First-principles data

(100)-oriented MgCu$_2$O$_3$ surface (Pmmn), thickness t = 8.1 Å by PW91 -> IP 4.60 eV
CoAuAs$_2$S$_2$ (P2$_1$) by MACE-MPA-0 (machine-learned potential) -> E$_f$ -0.24 eV/atom
(010)-oriented Li$_3$Al$_2$GaO$_6$ surface (C2/m), thickness t = 4.3 Å by HSE06@PBE -> E$_{vac}$ − E$_{CBM}$ 2.69 eV
calcite-type aluminum orthoborate (R$\bar{3}$c), point defect $\mathrm{Pb_{Al}}$, substitution level 1/8 by HSE06@PBE -> calculated widest band gap in the vicinity of the Fermi level 4.511 eV, calculated gap between the highest occupied and lowest unoccupied levels 1.092 eV, net magnetic moment of the simulation cell (spin only) 0.992 μB, maximum atom-resolved spin moment 0.277 μB
PtSe2, neutral Se vacancy in a sheet, 36-atom cell, Se-rich by PET-OMAD-S (machine-learned potential) -> E$_f$ 1.97 eV
Rb$_4$TiSe$_4$ (P$\bar{4}$3m), neutral point defect $\mathrm{V_{Ti}}$, 36 atoms/cell by HSE06 -> calculated widest band gap in the vicinity of the Fermi level 2.484 eV, calculated gap between the highest occupied and lowest unoccupied levels 0.700 eV, net magnetic moment of the simulation cell (spin only) 4 μB, maximum atom-resolved spin moment 0.501 μB
ordered Ge$_{0.5}$Si$_{2.5}$N$_4$ (Pm), neutral point defect $\mathrm{V_{N}}$ (site 5 of 8), 28 atoms/cell by HSE03 -> calculated gap between the highest occupied and lowest unoccupied levels 0.000 eV
YScAl2N4 (P1) by r2SCAN (remark: doubtful: it includes the strain energy of another functional's geometry) -> YSc$_3$N$_4$–YAl$_3$N$_4$ mixing energy (C2/m endmembers as reference) 63.35 meV/atom
PtTe (R$\bar{3}$m), point defect $\mathrm{Au_{Pt}}$, substitution level 1/14 by PBE+D3(BJ) -> electronic DOS in a window of about ±0.4 eV centered on the Fermi energy 0.449 states/eV per atom
Pb$_2$HfSnO$_6$ (Pmm2) by PBEsol -> volume 13.9 Å3/atom
SC16 gallium(III) arsenide (Pa$\bar{3}$), neutral point defect $\mathrm{V_{As}}$, 32-atom supercell, As-rich conditions by optB86b-vdW (remark: doubtful: it includes the strain energy of another functional's geometry) -> E$_f$ 1.86 eV
ordered SnS$_{1.5}$Se$_{0.5}$ (Pm) by HSE06@PBE -> calculated minimum vertical band gap 1.787 eV